Simulation summary

Compound & Symmetry & Case & Theory & Result & experimental value \\
\hline
Heusler TiPd2Al & Fm-3m & - & PET-OMAD-S (machine-learned potential) & shear modulus (Hill average) 39.21 GPa; Young's modulus (Hill average) 108.7 GPa; elastic constant C11 180.9 GPa; elastic constant C12 147.1 GPa; elastic constant C44 68.14 GPa; Poisson's ratio (Hill average) 0.386 & - \\
barium-I & - & uniaxially strained by +1.2% along [111] & PET-MAD-S 1.6 (machine-learned potential) & energy relative to the unstrained cell 0.524 meV/atom; uniaxial stress, positive in tension 0.217 GPa & - \\
rock salt lanthanum phosphide & Fm-3m & under 8 GPa pressure & DFT-LDA & bulk modulus 112 GPa & LaP (Fm-3m) at ambient pressure: bulk modulus 67 GPa \\
BeTe & F-43m & - & GGA-PBEsol & mean lattice thermal conductivity at 300 K 85.99 W/(m K); mean lattice thermal conductivity at 300 K with a single isotope of each element 177.1 W/(m K) & - \\